Q: What does DFT (r2SCAN) give for AuCrS₂ [P6₃/mmc]?
A: The avg. altermagnetic splitting ΔE_avg is 0.014 eV and the E(lowest non-altermagnetic order) − E(lowest altermagnetic order) is 3.7 meV per magnetic atom.